According to r²SCAN, rubidium lanthanum palladium arsenide (Rb<sub>2</sub>LaPd<sub>5</sub>As<sub>2</sub>) (I4/mmm, tetragonal) has a formation energy from the elements of -0.52 eV/atom. According to HSE06, K3TlSe2 (I-42d) has a formation energy from the elements of -0.98 eV/atom. At the r²SCAN level, neodymium phosphide (NdP<sub>2</sub>) (P2<sub>1</sub>/c, monoclinic) shows a formation energy from the elements of -1.21 eV/atom. According to r²SCAN, NaGdCuGe24Si32P5 (P1) has a formation energy from the elements of 0.01 eV/atom. At the r²SCAN level, potassium iridium oxide (K<sub>6</sub>Ir<sub>2</sub>O<sub>9</sub>) (Pmmn, orthorhombic) shows a formation energy from the elements of -1.34 eV/atom. According to HSE06+D3, In(SeO4)(OH) (P-1) has a formation energy from the elements of -1.08 eV/atom. According to r²SCAN, lanthanum hafnium niobium nitride (LaHf<sub>2</sub>NbN<sub>4</sub>) (P2<sub>1</sub>/m, monoclinic) has a formation energy from the elements of -1.67 eV/atom. According to r²SCAN, lanthanum iridium oxide (La<sub>6</sub>Ir<sub>3</sub>O) (Cmc2<sub>1</sub>, orthorhombic) has a formation energy from the elements of -1.19 eV/atom.